DFT results

Q: What does MACE-MPA-0 (machine-learned potential) give for Sc2CuAg (P4/mmm)?
A: The elastic modulus C44 is 44.92 GPa, the polycrystalline Poisson's ratio ν (Hill average) is 0.287, the longitudinal acoustic velocity (polycrystalline average) is 4.605 km/s, the speed of sound (shear waves, polycrystal) is 2.516 km/s and the Debye temperature from elastic constants is 313.9 K.

Task: estimate the PET-MAD-S 1.6 (machine-learned potential) result for Cl6 Cs2 Ir1 Li1 (Fm-3m).
Answer: volume 25.7 A^3/atom

Task: estimate the PBEsol result for RbYO2 (P63/mmc).
Answer: volume 16.6 A^3/atom

Q: What does r2SCAN give for Mg1 O6 Zn5 (P-3m1) (under uniaxial strain of +1% in the [0001] direction, other dimensions fixed)?
A: The calculated energy gap is 1.90 eV.